According to r²SCAN, an interstitial O2 molecule in 1:3:2 amorphous In-Ga-Zn oxide (ratio In:Ga:Zn) (at the edge of a void, where it stays an S = 1 O2 molecule at net charge 0, neither O attached to a metal, electron chemical potential at the CBM, O2 gas reservoir) (remark: a learned potential made the glass; not checked against measurements, and a related check on crystals missed; without dispersion; one site in one model) has an E^f (q = -1) of -0.18 eV.